First-principles data

Crystal, Space group, System, Functional, Remark, Result
VRh intermetallic, "P4/mmm, tetragonal", -, M06-SX, -, "near-Fermi-level density of states (DOS, window half-width ≈ 0.2 eV) 0.552 states/eV per atom; ⟨vF⟩ 9.008 10⁵ m/s"
LuPt2Al intermetallic, "Fm-3m, cubic", -, HSE06, -, "near-Fermi-level density of states (DOS, window half-width ≈ 0.2 eV) 0.344 states/eV per atom; ⟨vF⟩ 9.706 10⁵ m/s"
hafnium gallium carbide (Hf3GaC), "Pm-3m, cubic", -, TPSS, -, "near-Fermi-level density of states (DOS, window half-width ≈ 0.2 eV) 0.456 states/eV per atom"
Ta5Bi, Cmmm, -, r2SCAN, -, "near-Fermi-level density of states (DOS, window half-width ≈ 0.2 eV) 0.649 states/eV per atom"
Ti2Zr2CN3, "R-3m, rhombohedral", -, vdW-DF-cx, -, "near-Fermi-level density of states (DOS, window half-width ≈ 0.2 eV) 0.341 states/eV per atom"
Sr2PdAg intermetallic, "P4/mmm, tetragonal", -, r2SCAN, -, "near-Fermi-level density of states (DOS, window half-width ≈ 0.2 eV) 0.484 states/eV per atom; ⟨vF⟩ 5.870 10⁵ m/s; energy difference ΔE with respect to the P21/m phase 63.32 meV atom⁻¹"
IrGe, P21/c, on the lattice of IrSi, PBEsol, -, "near-Fermi-level density of states (DOS, window half-width ≈ 0.2 eV) 0.132 states/eV per atom"
CsCd4Bi3 intermetallic, "P4/mmm, tetragonal", "ε = +2.4% along [110], all other strain components zero", AM05, -, "near-Fermi-level density of states (DOS, window half-width ≈ 0.2 eV) 0.183 states/eV per atom"
La2RhNiB2N2, "P-4m2, tetragonal", -, TM, -, "near-Fermi-level density of states (DOS, window half-width ≈ 0.2 eV) 0.292 states/eV per atom"
Ga2AlBP3Sb, "P3m1, trigonal", (0001)-plane biaxial strain: +1.5%, r2SCAN, -, "near-Fermi-level density of states (DOS, window half-width ≈ 0.2 eV) 0.103 states/eV per atom; energy relative to the unstrained structure 4.257 meV atom⁻¹; half-trace of the in-plane stress tensor (compression negative) 2.377 GPa"
Pt3Al5, Cmmm, -, r²SCAN+SOC, -, "near-Fermi-level density of states (DOS, window half-width ≈ 0.2 eV) 0.241 states/eV per atom"
FeIr2Co intermetallic, "Pmmn, orthorhombic", -, PBEsol+SOC, -, "near-Fermi-level density of states (DOS, window half-width ≈ 0.2 eV) 1.262 states/eV per atom; largest local magnetic moment (spin contribution) 1.892 Bohr magnetons; max. abs. orbital moment on a single atom 0.096 Bohr magnetons"
lanthanum iridium palladium antimonide (LaIrPdSb2), "P4/nmm, tetragonal", [001] axis strained uniaxially by -4.5%, vdW-DF3-opt1, -, "near-Fermi-level density of states (DOS, window half-width ≈ 0.2 eV) 0.443 states/eV per atom"
SrAuCu4 intermetallic, "P-6m2, hexagonal", -, HSE06, -, "near-Fermi-level density of states (DOS, window half-width ≈ 0.2 eV) 0.325 states/eV per atom"
Fe3Mo intermetallic, "Pm-3n, cubic", -, PBEsol+SOC, doubtful, "near-Fermi-level density of states (DOS, window half-width ≈ 0.2 eV) 0.556 states/eV per atom; largest local magnetic moment (spin contribution) 2.086 Bohr magnetons; max. abs. orbital moment on a single atom 0.064 Bohr magnetons"
LiErNiSn, F-43m, -, PBEsol, -, "near-Fermi-level density of states (DOS, window half-width ≈ 0.2 eV) 1.996 states/eV per atom; ⟨vF⟩ 0.573 10⁵ m/s; DOS spin polarization near EF -88.84 %; largest local magnetic moment (spin contribution) 2.607 Bohr magnetons"
ZrIrCo4, F-43m, -, PBEsol, -, "near-Fermi-level density of states (DOS, window half-width ≈ 0.2 eV) 1.267 states/eV per atom; DOS spin polarization near EF -64.26 %; Hill-averaged shear modulus GH 94.40 GPa; VRH Young's modulus 249.8 GPa; elastic tensor component C11 351.7 GPa; elastic tensor component C12 177.0 GPa"
Li2CdSn intermetallic, "F-43m, cubic", cell parameters taken from Li2MgSn, LDA, -, "near-Fermi-level density of states (DOS, window half-width ≈ 0.2 eV) 0.095 states/eV per atom"
NbW2Al6 intermetallic, "C222, orthorhombic", -, OFR2, -, "near-Fermi-level density of states (DOS, window half-width ≈ 0.2 eV) 0.761 states/eV per atom"
Ti2Ni4ZnAl intermetallic, "P-3m1, trigonal", "ε = -3.6% along [1-100], all other strain components zero", HSE06, -, "near-Fermi-level density of states (DOS, window half-width ≈ 0.2 eV) 0.583 states/eV per atom; energy relative to the unstrained structure 13.26 meV atom⁻¹; stress along the uniaxial loading direction (positive for tension) -9.770 GPa"
CoAlSn intermetallic, "I4mm, tetragonal", -, PBEsol, -, "near-Fermi-level density of states (DOS, window half-width ≈ 0.2 eV) 0.463 states/eV per atom; ⟨vF⟩ 5.071 10⁵ m/s"
ZrB, Pnma, -, r2SCAN, -, "near-Fermi-level density of states (DOS, window half-width ≈ 0.2 eV) 0.578 states/eV per atom; Hill-averaged shear modulus GH 144.9 GPa; VRH Young's modulus 341.5 GPa; polycrystalline Poisson's ratio ν (Hill average) 0.178; vL (polycrystal) 7.706 km/s; transverse elastic wave velocity in the polycrystal 4.821 km/s"
cesium rubidium silver fluoride (Cs2RbAgF6), "Fm-3m, cubic", -, LDA, "doubtful: the average over energy may be far from the value at the Fermi level itself, and can even change the other way", "near-Fermi-level density of states (DOS, window half-width ≈ 0.2 eV) 0.874 states/eV per atom"
MgPtGa intermetallic, "P63/mmc, hexagonal", -, WC, -, "near-Fermi-level density of states (DOS, window half-width ≈ 0.2 eV) 0.307 states/eV per atom"
NiRu3Co2 intermetallic, "Amm2, orthorhombic", -, PBEsol, -, "near-Fermi-level density of states (DOS, window half-width ≈ 0.2 eV) 1.211 states/eV per atom; DOS spin polarization near EF -7.31 %; largest local magnetic moment (spin contribution) 1.099 Bohr magnetons"
La6Co2Mn, P-31m, -, HISS, doubtful, "near-Fermi-level density of states (DOS, window half-width ≈ 0.2 eV) 0.698 states/eV per atom"
Ga4NAs2Sb, "R3m, rhombohedral", -, HSE06, -, "near-Fermi-level density of states (DOS, window half-width ≈ 0.2 eV) 0.075 states/eV per atom"
Au2InSn intermetallic, "Pmmn, orthorhombic", geometry optimized from Pmmn, HSE06, -, "near-Fermi-level density of states (DOS, window half-width ≈ 0.2 eV) 0.291 states/eV per atom"
Ti6NiAl intermetallic, "Pm-3, cubic", (001)-plane biaxial strain: -0.5%, r2SCAN, -, "near-Fermi-level density of states (DOS, window half-width ≈ 0.2 eV) 1.255 states/eV per atom; energy relative to the unstrained structure 0.525 meV atom⁻¹; half-trace of the in-plane stress tensor (compression negative) -1.067 GPa"
titanium zirconium carbide (TiZr2C2), "Immm, orthorhombic", cell parameters taken from HfZr2C2, PBEsol, -, "near-Fermi-level density of states (DOS, window half-width ≈ 0.2 eV) 0.543 states/eV per atom; Hill-averaged shear modulus GH 95.56 GPa; VRH Young's modulus 230.0 GPa; polycrystalline Poisson's ratio ν (Hill average) 0.204; vL (polycrystal) 6.761 km/s; transverse elastic wave velocity in the polycrystal 4.125 km/s"
iron germanide (Fe3Ge2), "R-3m, rhombohedral", 120° magnetically ordered state, r2SCAN, -, "near-Fermi-level density of states (DOS, window half-width ≈ 0.2 eV) 0.734 states/eV per atom; largest local magnetic moment (spin contribution) 2.199 Bohr magnetons"
Au2Pb3 intermetallic, "P63/mmc, hexagonal", (0001)-plane biaxial strain: +1%, PBEsol, -, "near-Fermi-level density of states (DOS, window half-width ≈ 0.2 eV) 0.503 states/eV per atom; energy relative to the unstrained structure 0.197 meV atom⁻¹; half-trace of the in-plane stress tensor (compression negative) 0.282 GPa"